HSE06 hybrid DFT predicts that niobium pentoxide (Nb2O5) in Pbam (-0.75% equibiaxial strain in (001)) has a calculated minimum direct energy gap of 3.924 eV. Experiment gives unstrained Nb2O5 (orthorhombic, Pbam) a band gap of 3.5 eV.
DFT-LDA predicts that Si2C3 in I-4m2 has a hole effective mass (harmonic mean over directions) of 0.569 mₑ.
DFT (PBEsol) gives Rb5CuSe3 in P-62m ((11-20) plane strained biaxially by +3%, remaining dimensions unchanged) a calculated minimum direct energy gap of 0.326 eV.
DFT (PBE) predicts that a two-dimensional (2D) nanosheet of NbOBrI has an electron affinity (EA) of 4.4 eV.
DFT (PBEsol) predicts that SnGeSiCO8 in Imm2 (remark: doubtful) has a hole effective mass (harmonic mean over directions) of 3.000 mₑ.
GW (G0W0 from PBE) predicts that BiSbS3 in R3m has a calculated band gap of 0.7 eV.
r2SCAN meta-GGA predicts that TaGe2 in P6222 (+0.5% uniaxial strain along [0001]) has a mean transverse strain ε_trans of -0.099 %.
optB86b-vdW predicts that TaReS4 in P-6m2 (at a pressure of 1 GPa) has a near-Fermi-level density of states (DOS, window half-width ≈ 0.2 eV) of 0.741 states/eV per atom.